Calculated properties

amorphous Be0.9Er0.1O1.05 on Ge | r²SCAN (remark: a learned potential made the glass; this method failed its lab check) | mass density of the insulator 3.531 g/cm3 | ε_inf (insulator) 2.819
GaN–Ho0.6Ta0.4O1.9 interface | r²SCAN (remark: a learned potential made the glass) | mass density of the insulator 8.326 g/cm3 | ε_inf (insulator) 3.987
SiGe3–Ga0.6Hf0.4O1.03N0.44 interface | r²SCAN (remark: a learned potential made the glass; this method failed its lab check) | mass density of the insulator 7.105 g/cm3 | ε_inf (insulator) 4.468
GaN–Ge2In2O7 interface | r²SCAN (remark: a learned potential made the glass) | mass density of the insulator 5.299 g/cm3 | ε_inf (insulator) 3.501
amorphous Hf0.7Ge0.3O2 on monolayer MoSe2 | r²SCAN (remark: a learned potential made the glass; this method failed its lab check) | mass density of the insulator 7.316 g/cm3 | ε_inf (insulator) 3.675
1L WS2–PO2.14N0.24 interface | r²SCAN (remark: a learned potential made the glass; this method failed its lab check) | mass density of the insulator 1.888 g/cm3 | ε_inf (insulator) 2.033
amorphous MgO on GaN | r²SCAN (remark: a learned potential made the glass) | mass density of the insulator 2.906 g/cm3 | ε_inf (insulator) 2.899
GaP–Hf2Sc2O7 interface | r²SCAN (remark: a learned potential made the glass; this method failed its lab check) | mass density of the insulator 6.481 g/cm3 | ε_inf (insulator) 4.061
amorphous Ga2O3 on GaN | r²SCAN (remark: a learned potential made the glass) | mass density of the insulator 4.987 g/cm3 | ε_inf (insulator) 3.396
amorphous Si0.9Al0.1O1.42N0.35 on Si3Ge | r²SCAN (remark: a learned potential made the glass; this method failed its lab check) | mass density of the insulator 2.387 g/cm3 | ε_inf (insulator) 2.466
1L WSe2–Zr0.7Si0.3O2 interface | r²SCAN (remark: a learned potential made the glass; this method failed its lab check) | mass density of the insulator 4.330 g/cm3 | ε_inf (insulator) 3.728
GaN–Sc0.5Si0.5O1.5N0.17 interface | r²SCAN (remark: a learned potential made the glass) | mass density of the insulator 2.927 g/cm3 | ε_inf (insulator) 3.142
4H-SiC–B0.8Ge0.2O1.6 interface | r²SCAN (remark: a learned potential made the glass) | mass density of the insulator 2.044 g/cm3 | ε_inf (insulator) 2.059
GaN–Ga0.8Ti0.2O1.6 interface | r²SCAN (remark: a learned potential made the glass) | mass density of the insulator 4.641 g/cm3 | ε_inf (insulator) 3.670
GaN–Ho0.9Ca0.1O1.45 interface | r²SCAN (remark: a learned potential made the glass) | mass density of the insulator 7.957 g/cm3 | ε_inf (insulator) 3.749
amorphous Si0.6Zn0.4O1.6 on GaN | r²SCAN (remark: a learned potential made the glass) | mass density of the insulator 3.033 g/cm3 | ε_inf (insulator) 2.444
InAs–Si0.9Ta0.1O1.76N0.2 interface | r²SCAN (remark: a learned potential made the glass; this method failed its lab check) | mass density of the insulator 2.777 g/cm3 | ε_inf (insulator) 2.372
amorphous Y0.6Be0.4O1.11N0.12 on 4H-SiC | r²SCAN (remark: a learned potential made the glass) | mass density of the insulator 4.492 g/cm3 | ε_inf (insulator) 3.785
InGaAs2–Sr0.6La0.4O1.2 interface | r²SCAN (remark: a learned potential made the glass; this method failed its lab check) | mass density of the insulator 4.773 g/cm3 | ε_inf (insulator) 3.471
4H-SiC–Ta0.6Dy0.4O2.1 interface | r²SCAN (remark: a learned potential made the glass) | mass density of the insulator 7.640 g/cm3 | ε_inf (insulator) 3.788
GaN–AlLaO3 interface | r²SCAN (remark: a learned potential made the glass) | mass density of the insulator 4.780 g/cm3 | ε_inf (insulator) 3.421
Ge7Sn–Tb0.6P0.4O1.9 interface | r²SCAN (remark: a learned potential made the glass; this method failed its lab check) | mass density of the insulator 5.621 g/cm3 | ε_inf (insulator) 3.027
GaN–Zn0.8Al0.2O1.1 interface | r²SCAN (remark: a learned potential made the glass) | mass density of the insulator 4.559 g/cm3 | ε_inf (insulator) 3.520
GaN–Si0.7Al0.3O1.13N0.48 interface | r²SCAN (remark: a learned potential made the glass) | mass density of the insulator 2.462 g/cm3 | ε_inf (insulator) 2.621
GaN–La0.9Si0.1O1.55 interface | r²SCAN (remark: a learned potential made the glass) | mass density of the insulator 5.859 g/cm3 | ε_inf (insulator) 4.003
GaN–Ta0.8Zr0.2O2.4 interface | r²SCAN (remark: a learned potential made the glass) | mass density of the insulator 6.543 g/cm3 | ε_inf (insulator) 3.998
Ge–Hf0.8Zr0.2O1.22N0.52 interface | r²SCAN (remark: a learned potential made the glass; this method failed its lab check) | mass density of the insulator 8.613 g/cm3 | ε_inf (insulator) 5.114
1L MoS2–HfO2 interface | r²SCAN (remark: a learned potential made the glass; this method failed its lab check) | mass density of the insulator 8.912 g/cm3 | ε_inf (insulator) 4.128
GaN–Dy0.9Al0.1O1.5 interface | r²SCAN (remark: a learned potential made the glass) | mass density of the insulator 7.736 g/cm3 | ε_inf (insulator) 3.691
SiGe–Si0.8Hf0.2O2 interface | r²SCAN (remark: a learned potential made the glass; this method failed its lab check) | mass density of the insulator 3.265 g/cm3 | ε_inf (insulator) 2.344
InAs–Si0.6Al0.4O1.8 interface | r²SCAN (remark: a learned potential made the glass; this method failed its lab check) | mass density of the insulator 2.327 g/cm3 | ε_inf (insulator) 2.228
1L MoTe2–Ta0.6Y0.4O2.1 interface | r²SCAN (remark: a learned potential made the glass; this method failed its lab check) | mass density of the insulator 6.643 g/cm3 | ε_inf (insulator) 3.876